DFT results

formula & space group & case & method & lowest optical-branch frequency at the BZ center (negative for an imaginary mode) [1/cm] \\
\hline
ordered In0.5Ga0.5N & No. 26 & +1.5% strain along the [010] axis, no transverse cell relaxation & PET-MAD-S 1.6 (machine-learned potential) & 92.33 \\